Calculated properties

SrP6N12H4 (space group Cmce), element: N by BSE on r2SCAN -> depth of the N K edge's first peak under the conduction band by the Bethe-Salpeter equation 0.1 eV, linear dichroism of the N K edge 2.58 Mb